Simulation summary

ZrSnO3 in R-3, rhombohedral, n-type carriers
functional: r2SCAN + spin-orbit coupling
thermopower S with 1e+18 carriers/cm³ at 600 K: -772 uV/K
thermopower S with 1e+19 carriers/cm³ at 600 K: -574 uV/K
thermopower S with 1e+20 carriers/cm³ at 600 K: -375 uV/K
thermopower S with 1e+21 carriers/cm³ at 600 K: -176 uV/K

Ag2HgSiSe4 in I-42m, tetragonal, p-type transport
functional: HSE06 + spin-orbit coupling
thermopower S with 1e+18 carriers/cm³ at 600 K: 682 uV/K
thermopower S with 1e+19 carriers/cm³ at 600 K: 484 uV/K
thermopower S with 1e+20 carriers/cm³ at 600 K: 290 uV/K
thermopower S with 1e+21 carriers/cm³ at 600 K: 124 uV/K

BiGaO3 in R3c, electrons
functional: r2SCAN + spin-orbit coupling
thermopower S with 1e+18 carriers/cm³ at 600 K: -638 uV/K
thermopower S with 1e+19 carriers/cm³ at 600 K: -440 uV/K
thermopower S with 1e+20 carriers/cm³ at 600 K: -247 uV/K
thermopower S with 1e+21 carriers/cm³ at 600 K: -88 uV/K

MgPSeS2 in C2/m, electrons
functional: r2SCAN + spin-orbit coupling
thermopower S with 1e+18 carriers/cm³ at 600 K: -640 uV/K
thermopower S with 1e+19 carriers/cm³ at 600 K: -443 uV/K
thermopower S with 1e+20 carriers/cm³ at 600 K: -250 uV/K
thermopower S with 1e+21 carriers/cm³ at 600 K: -95 uV/K

Ba2TiSe3S in Immm, electrons
functional: HSE06 + spin-orbit coupling
thermopower S with 1e+18 carriers/cm³ at 600 K: -241 uV/K
thermopower S with 1e+19 carriers/cm³ at 600 K: -277 uV/K
thermopower S with 1e+20 carriers/cm³ at 600 K: -99 uV/K

AgAlSe2 in P4_2/m, tetragonal, n-type carriers
functional: HSE06 + spin-orbit coupling
thermopower S with 1e+18 carriers/cm³ at 600 K: -521 uV/K
thermopower S with 1e+19 carriers/cm³ at 600 K: -324 uV/K
thermopower S with 1e+20 carriers/cm³ at 600 K: -142 uV/K
thermopower S with 1e+21 carriers/cm³ at 600 K: -89 uV/K

Sr5Sn2P6 in Pbam, orthorhombic, n-type carriers
functional: r2SCAN + spin-orbit coupling
remark: The undoped crystal's own electrons and holes change the coefficient by 10 μV/K or more up to 10¹⁸ per cm³ at 900 K, and the second set's often at heavier doping and lower temperature too. Those values hang on the gap, and on giving electrons and holes the same relaxation time. r2SCAN usually makes a gap too narrow. HSE06 gives these bands a gap of 1.02 eV
thermopower S with 1e+18 carriers/cm³ at 600 K: -444 uV/K
thermopower S with 1e+19 carriers/cm³ at 600 K: -261 uV/K
thermopower S with 1e+20 carriers/cm³ at 600 K: -128 uV/K

Ag2InAlSe4 in I-4, tetragonal, p-type transport
functional: HSE06 + spin-orbit coupling
thermopower S with 1e+18 carriers/cm³ at 600 K: 657 uV/K
thermopower S with 1e+19 carriers/cm³ at 600 K: 460 uV/K
thermopower S with 1e+20 carriers/cm³ at 600 K: 274 uV/K
thermopower S with 1e+21 carriers/cm³ at 600 K: 125 uV/K

AgCuHgSnS4 in I-4, tetragonal, n-type carriers
functional: HSE06 + spin-orbit coupling
thermopower S with 1e+18 carriers/cm³ at 600 K: -314 uV/K
thermopower S with 1e+19 carriers/cm³ at 600 K: -142 uV/K
thermopower S with 1e+20 carriers/cm³ at 600 K: -49 uV/K

K2P3 in Fmmm, orthorhombic, n-type carriers
functional: r2SCAN + spin-orbit coupling
remark: The undoped crystal's own electrons and holes change the coefficient by 10 μV/K or more up to 10¹⁸ per cm³ at 900 K, and the second set's often at heavier doping and lower temperature too. Those values hang on the gap, and on giving electrons and holes the same relaxation time. r2SCAN usually makes a gap too narrow. HSE06 gives these bands a gap of 1.28 eV
thermopower S with 1e+18 carriers/cm³ at 600 K: -570 uV/K
thermopower S with 1e+19 carriers/cm³ at 600 K: -374 uV/K
thermopower S with 1e+20 carriers/cm³ at 600 K: -195 uV/K
thermopower S with 1e+21 carriers/cm³ at 600 K: -98 uV/K

Sb2Se2S in R3m, rhombohedral, p-type transport
functional: HSE06 + spin-orbit coupling
thermopower S with 1e+18 carriers/cm³ at 600 K: 588 uV/K
thermopower S with 1e+19 carriers/cm³ at 600 K: 422 uV/K
thermopower S with 1e+20 carriers/cm³ at 600 K: 248 uV/K
thermopower S with 1e+21 carriers/cm³ at 600 K: 96 uV/K

Y(SeO3)F in P2_1/c, monoclinic, n-type carriers
functional: r2SCAN + spin-orbit coupling
thermopower S with 1e+18 carriers/cm³ at 600 K: -723 uV/K
thermopower S with 1e+19 carriers/cm³ at 600 K: -525 uV/K
thermopower S with 1e+20 carriers/cm³ at 600 K: -329 uV/K
thermopower S with 1e+21 carriers/cm³ at 600 K: -148 uV/K

sulvanite-type Cu3TaSe4, p-type transport
functional: HSE06 + spin-orbit coupling
thermopower S with 1e+18 carriers/cm³ at 600 K: 646 uV/K
thermopower S with 1e+19 carriers/cm³ at 600 K: 449 uV/K
thermopower S with 1e+20 carriers/cm³ at 600 K: 260 uV/K
thermopower S with 1e+21 carriers/cm³ at 600 K: 107 uV/K

NbSe2Br2 in C2/m, monoclinic, p-type transport
functional: r2SCAN + spin-orbit coupling
remark: The undoped crystal's own electrons and holes change the coefficient by 10 μV/K or more up to 10¹⁹ per cm³ at 900 K, and the second set's often at heavier doping and lower temperature too. Those values, of which some even have their sign reversed, hang on the gap, and on giving electrons and holes the same relaxation time. r2SCAN usually makes a gap too narrow. HSE06 gives these bands a gap of 1.73 eV
thermopower S with 1e+18 carriers/cm³ at 600 K: 714 uV/K
thermopower S with 1e+19 carriers/cm³ at 600 K: 518 uV/K
thermopower S with 1e+20 carriers/cm³ at 600 K: 320 uV/K
thermopower S with 1e+21 carriers/cm³ at 600 K: 129 uV/K

PbHfS3 in Pnma, orthorhombic, n-type carriers
functional: HSE06 + spin-orbit coupling
thermopower S with 1e+18 carriers/cm³ at 600 K: -630 uV/K
thermopower S with 1e+19 carriers/cm³ at 600 K: -432 uV/K
thermopower S with 1e+20 carriers/cm³ at 600 K: -238 uV/K
thermopower S with 1e+21 carriers/cm³ at 600 K: -87 uV/K

PdSb2F12 in P-1, triclinic, n-type carriers
functional: HSE06 + spin-orbit coupling
remark: The electrons are so heavy that they may hop rather than move in bands, which the calculation assumes
thermopower S with 1e+18 carriers/cm³ at 600 K: -782 uV/K
thermopower S with 1e+19 carriers/cm³ at 600 K: -583 uV/K
thermopower S with 1e+20 carriers/cm³ at 600 K: -384 uV/K
thermopower S with 1e+21 carriers/cm³ at 600 K: -179 uV/K

LaGeBO5 in P3_1, trigonal, n-type carriers
functional: r2SCAN + spin-orbit coupling
thermopower S with 1e+18 carriers/cm³ at 600 K: -557 uV/K
thermopower S with 1e+19 carriers/cm³ at 600 K: -361 uV/K
thermopower S with 1e+20 carriers/cm³ at 600 K: -180 uV/K
thermopower S with 1e+21 carriers/cm³ at 600 K: -50 uV/K

SrF4 in C2/m, monoclinic, n-type carriers
functional: HSE06 + spin-orbit coupling
remark: The electrons are so heavy that they may hop rather than move in bands, which the calculation assumes
thermopower S with 1e+18 carriers/cm³ at 600 K: -902 uV/K
thermopower S with 1e+19 carriers/cm³ at 600 K: -704 uV/K
thermopower S with 1e+20 carriers/cm³ at 600 K: -505 uV/K
thermopower S with 1e+21 carriers/cm³ at 600 K: -304 uV/K

Y3Ga5TiO14 in P321, trigonal, p-type transport
functional: r2SCAN + spin-orbit coupling
thermopower S with 1e+18 carriers/cm³ at 600 K: 750 uV/K
thermopower S with 1e+19 carriers/cm³ at 600 K: 552 uV/K
thermopower S with 1e+20 carriers/cm³ at 600 K: 354 uV/K
thermopower S with 1e+21 carriers/cm³ at 600 K: 165 uV/K

Dy2O2(CN2) in P-3m1, trigonal, p-type transport
functional: DFT-HSE06
thermopower S with 1e+18 carriers/cm³ at 600 K: 785 uV/K
thermopower S with 1e+19 carriers/cm³ at 600 K: 586 uV/K
thermopower S with 1e+20 carriers/cm³ at 600 K: 388 uV/K
thermopower S with 1e+21 carriers/cm³ at 600 K: 192 uV/K

BiSc3(BO3)4 in R32, rhombohedral, n-type carriers
functional: r2SCAN + spin-orbit coupling
thermopower S with 1e+18 carriers/cm³ at 600 K: -742 uV/K
thermopower S with 1e+19 carriers/cm³ at 600 K: -544 uV/K
thermopower S with 1e+20 carriers/cm³ at 600 K: -347 uV/K
thermopower S with 1e+21 carriers/cm³ at 600 K: -158 uV/K

La3NbO7 in Cmcm, holes
functional: HSE06 + spin-orbit coupling
thermopower S with 1e+18 carriers/cm³ at 600 K: 700 uV/K
thermopower S with 1e+19 carriers/cm³ at 600 K: 502 uV/K
thermopower S with 1e+20 carriers/cm³ at 600 K: 306 uV/K
thermopower S with 1e+21 carriers/cm³ at 600 K: 128 uV/K

Ba4BiSbO in I4mm, tetragonal, n-type carriers
functional: r2SCAN + spin-orbit coupling
remark: The undoped crystal's own electrons and holes change the coefficient by 10 μV/K or more up to 10¹⁸ per cm³ at 900 K, and the second set's often at heavier doping and lower temperature too. Those values hang on the gap, and on giving electrons and holes the same relaxation time. r2SCAN usually makes a gap too narrow. HSE06 gives these bands a gap of 0.70 eV
thermopower S with 1e+18 carriers/cm³ at 600 K: -421 uV/K
thermopower S with 1e+19 carriers/cm³ at 600 K: -239 uV/K
thermopower S with 1e+20 carriers/cm³ at 600 K: -99 uV/K
thermopower S with 1e+21 carriers/cm³ at 600 K: -67 uV/K

Li2SnSe3 in Cc, electrons
functional: r2SCAN + spin-orbit coupling
thermopower S with 1e+18 carriers/cm³ at 600 K: -494 uV/K
thermopower S with 1e+19 carriers/cm³ at 600 K: -303 uV/K
thermopower S with 1e+20 carriers/cm³ at 600 K: -156 uV/K
thermopower S with 1e+21 carriers/cm³ at 600 K: -78 uV/K